DFT results

An ultrathin sheet of HfPt₂S₃Se₃ in Cm (1L) was studied in HSE03, where its calculated band gap equals 1.31 eV.
The (100) surface of VCo3Ni4 in I4/mmm (3.4 Å film) was studied in DFT-PBEsol, where its calculated band gap equals 0.00 eV.
Within DFT-HSE06, the (100) surface of ScPd7Ga2 in I4/mmm (6.0 Å film) is found to have a calculated band gap of 0.00 eV.
Within HSE12s, the NiCu₅(11-20) surface in P-3m1 (7.5 Å thick) is found to have a calculated band gap of 0.00 eV.
The (010) surface of InGaAl2P2Sb2 in Cm (4.1 Å film) was studied in HSE06@PBE, where its calculated band gap equals 2.27 eV.
Within DFT-HSE06, the Sc₂MoGa₅(100) surface in I4mm (6.1 Å thick) is found to have a calculated band gap of 0.00 eV.
Within vdW-DF2, the Ir₃Pt(100) surface in I4/mmm (3.8 Å thick) is found to have a calculated band gap of 0.00 eV.
BaAgSn in P4/nmm was studied in DFT-PBEsol, where its calculated band gap equals 0.00 eV.
Bi₂Te₃SeCl₈ in P1 was studied in evGW0@PBEsol, where its calculated band gap equals 2.55 eV.
Within DFT-HSE06, Au₃O₄ in P2₁/c is found to have a calculated band gap of 0.00 eV.
TaV₅W₆ in Immm was studied in DFT-HSE06, where its calculated band gap equals 0.00 eV.
Within HSE12, the Mg₂Ga(10-10) surface in R32 (4.6 Å thick) is found to have a calculated band gap of 0.00 eV.
Within TASK, MgMnRhPt in F-43m is found to have a calculated band gap of 0.00 eV.
Pt₅Sn in C2/m was studied in HISS, where its calculated band gap equals 0.00 eV.
Within DFT-r2SCAN, the (010) surface of cobalt phosphoselenide (CoPSe) in Pca2₁ (11.1 Å thick) is found to have a calculated band gap of 0.81 eV.
the AuAl(110) surface in I4/mcm (12.3 Å thick) was studied in MVS, where its calculated band gap equals 0.00 eV. In experiments on bulk AuAl (monoclinic B31, P21/m), the band gap is 0 eV (metallic, no gap).
Within DFT-HSE06, a film with its surfaces parallel to the (100) planes of CaAgCuSi₂ (~8 Å thick, outermost Ag replaced by Zn) is found to have a calculated band gap of 0.00 eV.
Within DFT-HSE06, Hf₄Zr₂AlAs₂ in Amm2 is found to have a calculated band gap of 0.00 eV.
Au2Cu2AlIn3Te8 in C2 was studied in DFT-r2SCAN, where its calculated band gap equals 0.31 eV.
Within DFT-HSE06, the Ga₃Al₂NP₄(010) surface in Cm (5.6 Å thick) is found to have a calculated band gap of 1.45 eV.
The (100) surface of orthorhombic LaYO3 in Pnma (6.0 Å film) was studied in DFT-HSE06, where its calculated band gap equals 4.20 eV.
the Cs₂Pd₃S₄(110) surface in Fmmm (8.1 Å thick) was studied in HISS (remark: doubtful: the run may have ended in a false, metastable or unconverged electronic or spin state), where its calculated band gap equals 0.00 eV.
As₂PS₆ in P-31m was studied in HSE06+D3(BJ), where its calculated band gap equals 0.00 eV.
A sheet of Cu2MoCl6 in R-3 (1 layer) was studied in HSE06+D3(BJ) (remark: doubtful), where its calculated band gap equals 0.71 eV.